Calculated properties

vdW-DF3-opt1 run on Hf4SbAs2P (P-6m2), (11-20) surface, 9.4 Å film (remark: doubtful: it includes the strain energy of another functional's geometry) finished: E_surf = 1.7 J/m^2
PBEsol run on hexagonal NbCrP (P6̄2m, #189), (101̄0) slab, 5.5 Å film finished: E_surf = 2.7 J/m^2